Relaxed structures from a DFT study of Mg(EtCp)2 adsorbed on bare Cu(111)

They can include metastable forms and reference structures, such as a clean host or a free molecule. Learned potentials proposed many of the starting structures, and made any amorphous part.

A slab (C14Cu108H18Mg), relaxed in r2SCAN+rVV10 with the first 54 atoms held:
141
Lattice="13.0813 0 0 -6.5407 11.3288 0 0 0 30" pbc="T T F"
Cu 2.907 0 5
Cu 7.267 0 5
Cu 11.628 0 5
Cu 0.727 1.259 5
Cu 5.087 1.259 5
Cu 9.448 1.259 5
Cu -1.454 2.518 5
Cu 2.907 2.518 5
Cu 7.267 2.518 5
Cu 0.727 3.776 5
Cu 5.087 3.776 5
Cu 9.448 3.776 5
Cu -1.454 5.035 5
Cu 2.907 5.035 5
Cu 7.267 5.035 5
Cu -3.634 6.294 5
Cu 0.727 6.294 5
Cu 5.087 6.294 5
Cu -1.454 7.553 5
Cu 2.907 7.553 5
Cu 7.267 7.553 5
Cu -3.634 8.811 5
Cu 0.727 8.811 5
Cu 5.087 8.811 5
Cu -5.814 10.07 5
Cu -1.454 10.07 5
Cu 2.907 10.07 5
Cu 1.454 0 7.056
Cu 5.814 0 7.056
Cu 10.174 0 7.056
Cu -0.727 1.259 7.056
Cu 3.634 1.259 7.056
Cu 7.994 1.259 7.056
Cu 1.454 2.518 7.056
Cu 5.814 2.518 7.056
Cu 10.174 2.518 7.056
Cu -0.727 3.776 7.056
Cu 3.634 3.776 7.056
Cu 7.994 3.776 7.056
Cu -2.907 5.035 7.056
Cu 1.454 5.035 7.056
Cu 5.814 5.035 7.056
Cu -0.727 6.294 7.056
Cu 3.634 6.294 7.056
Cu 7.994 6.294 7.056
Cu -2.907 7.553 7.056
Cu 1.454 7.553 7.056
Cu 5.814 7.553 7.056
Cu -5.087 8.811 7.056
Cu -0.727 8.811 7.056
Cu 3.634 8.811 7.056
Cu -2.907 10.07 7.056
Cu 1.454 10.07 7.056
Cu 5.814 10.07 7.056
Cu 2.172 1.245 9.098
Cu 6.532 1.245 9.1
Cu 10.889 1.242 9.093
Cu -0.009 2.502 9.094
Cu 4.355 2.506 9.098
Cu 8.712 2.498 9.092
Cu 2.175 3.763 9.095
Cu 6.534 3.762 9.099
Cu 10.899 3.771 9.115
Cu -0.012 5.03 9.143
Cu 4.358 5.023 9.094
Cu 8.71 5.018 9.09
Cu -2.185 6.271 9.111
Cu 2.168 6.282 9.11
Cu 6.536 6.281 9.1
Cu -0.002 7.537 9.106
Cu 4.358 7.539 9.094
Cu 8.712 7.545 9.092
Cu -2.189 8.799 9.097
Cu 2.177 8.801 9.093
Cu 6.534 8.799 9.101
Cu -4.37 10.061 9.099
Cu -0.011 10.062 9.092
Cu 4.353 10.056 9.101
Cu -2.19 11.319 9.099
Cu 2.17 11.313 9.101
Cu 6.53 11.314 9.097
Cu 0.719 1.225 11.135
Cu 5.077 1.238 11.141
Cu 9.435 1.239 11.14
Cu 2.905 2.486 11.134
Cu 7.252 2.496 11.142
Cu 11.615 2.475 11.12
Cu 0.734 3.725 11.122
Cu 9.412 3.748 11.117
Cu 5.079 3.754 11.138
Cu 2.912 5.01 11.123
Cu 7.248 5.013 11.142
Cu 5.078 6.276 11.139
Cu 9.401 6.278 11.108
Cu 2.916 7.55 11.128
Cu 7.248 7.537 11.143
Cu -1.473 7.553 11.108
Cu -3.651 8.796 11.138
Cu 0.729 8.827 11.115
Cu 5.08 8.796 11.142
Cu -1.465 10.058 11.139
Cu 2.902 10.058 11.145
Cu 7.256 10.05 11.142
Cu -3.644 11.306 11.143
Cu 0.716 11.318 11.144
Cu 5.077 11.306 11.142
Cu -1.479 5.001 11.203
Cu 0.746 6.303 11.184
H -1.487 7.176 13.327
C -0.855 6.3 13.444
H 2.975 4.785 13.518
H -2.347 4.629 13.576
C -1.315 4.954 13.596
C 0.542 6.319 13.743
H 1.167 7.202 13.776
H 2.171 2.467 13.973
C -0.195 4.162 14.002
C 0.95 4.997 14.093
H -0.216 3.094 14.168
H -3.704 6.798 14.321
C 2.354 4.581 14.409
H -4.627 8.292 14.428
C 2.506 3.117 14.788
H 3.551 2.878 14.985
C -4.089 7.548 15.019
H 2.768 5.228 15.19
H -2.318 8.772 15.152
H 1.925 2.867 15.68
Mg -0.654 5.73 15.693
H 8.269 7.052 15.669
C -2.971 8.202 15.824
H -3.409 8.947 16.498
C -2.137 7.248 16.634
H 9.656 5.437 16.842
H -0.278 8.425 16.986
C -2.492 5.938 17.056
C -0.831 7.507 17.132
C -1.417 5.396 17.814
C -0.386 6.371 17.863
H -1.403 4.429 18.295
H 0.553 6.28 18.389
